Calculated properties

Co₄Pt₃Ni [Immm, no. 71] was studied in GGA-PBEsol, where its net magnetic moment equals 1.12 μB per atom.
MnFe₂Co₂ [C2/m, no. 12] was studied in GGA-PBEsol (remark: doubtful), where its net magnetic moment equals 0.93 μB per atom.
Within DFT-LDA, the (11-20) surface of V2CS [R-3m] (6.1 Å film) is found to have a net magnetic moment of 0.17 μB per atom.
Within GGA-PBEsol, a slab model of the (112̄0) surface of VTlF₂ (about 10 Å thick, orientation given in the ordered crystal's axes, with aluminum in place of the outermost thallium) is found to have a net magnetic moment of 0.73 μB per atom.